First-principles data

Zn2TiSnO6 (R3) (on the lattice of Zn2TiGeO6) was studied in DFT (r2SCAN) (remark: without LO-TO splitting), where its top zone-centre optical mode equals 820 cm-1.